Calculated properties

Calculations on a (011) slab of C₆Te₂F₁₂ (P2₁/c, #14) with r²SCAN+rVV10 yield a specific surface energy of 0.10 J/m2.
With DFT-r2SCAN, we obtain for a (01-12) slab of Pt₃Be₂ (P-3m1, #164) a specific surface energy of 2.20 J/m2.
Calculations on a (331) slab of pyrochlore Y₂Mn₂O₇ with r²SCAN+rVV10 (remark: may be polar) yield a specific surface energy of 1.76 J/m2.
With r²SCAN+rVV10, we obtain for a (111) slab of AgMnBr₄ (P2₁/c, #14) a specific surface energy of 0.25 J/m2.
With DFT-r2SCAN, we obtain for a (12-34) slab of Sc₃ZnGa₂ (P-3m1, #164) a specific surface energy of 1.43 J/m2.
Calculations on a (11-1) slab of Y₆Bi₁₇NbO₃₆ (P1, #1) with DFT-r2SCAN yield a specific surface energy of 0.51 J/m2.
Calculations on the (210) surface of Pd2AuBi (Fm-3m) with r²SCAN+rVV10 yield a specific surface energy of 1.21 J/m2.
With DFT-r2SCAN, we obtain for the (100) surface of Gd2ZrO5 (C2/c) a specific surface energy of 1.08 J/m2.
Calculations on a (011) slab of LiAlSe₂ (Pna2₁, #33) with DFT-r2SCAN yield a specific surface energy of 0.54 J/m2.
Calculations on a (112) slab of CaFe₂SiC (Cmcm, #63) with DFT-r2SCAN yield a specific surface energy of 1.48 J/m2.
Calculations on the (111) surface of Ti2Zn2In (Cmmm) with DFT-r2SCAN yield a specific surface energy of 1.40 J/m2.
With r²SCAN+rVV10, we obtain for a (100) slab of Cd₃Bi₄Sb₂ (P-1, #2) a specific surface energy of 0.46 J/m2.
Calculations on a (111) slab of SrRu₂B₂ (Fddd, #70) with DFT-r2SCAN yield a specific surface energy of 1.33 J/m2.
With DFT-r2SCAN, we obtain for a (110) slab of LiPN₂ (I-42d, #122) a specific surface energy of 2.08 J/m2.
With r²SCAN+U, we obtain for the (131) surface of Mg5VO6 (C2/m) a specific surface energy of 1.14 J/m2.
Calculations on a (010) slab of Ag₂In₂GeS₆ (Cc, #9) with DFT-r2SCAN yield a specific surface energy of 0.50 J/m2.
With r²SCAN+rVV10, we obtain for the (0001) surface of BiCd2AlO6 (R3) a specific surface energy of 0.93 J/m2.
With DFT-r2SCAN, we obtain for a (131) slab of Mn₃CoRu₂As₃ (Amm2, #38) a specific surface energy of 1.14 J/m2.
Calculations on the (105) surface of Sc5As4Se (Immm) with DFT-r2SCAN yield a specific surface energy of 0.70 J/m2.
Calculations on the (230) surface of Zr5Rh2In4 (Pbam) with DFT-r2SCAN yield a specific surface energy of 1.71 J/m2.
With DFT-r2SCAN, we obtain for a (001) slab of Ag₃AuCd (Cm, #8) a specific surface energy of 1.01 J/m2.
With DFT-r2SCAN, we obtain for a (101) slab of Ba₂AgScO₄ (P4/mmm, #123) a specific surface energy of 0.85 J/m2.
Calculations on a (101) slab of ZnSnBi₂ (I-42d, #122) with DFT-r2SCAN yield a specific surface energy of 0.44 J/m2.
Calculations on the (310) surface of AgGe32Si31 (P-43m) with DFT-r2SCAN yield a specific surface energy of 1.37 J/m2.